Calculated properties

When the reaction CH3OH* → CH3* + OH* on Ru(0001) precovered with 1.3 (EtCp) per nm² (simulation cell of 1.59 nm² in the surface plane) is calculated with RPBE//rev-vdW-DF2 (remark: not checked against measurements), the ΔrE for separately adsorbed species is -0.41 eV.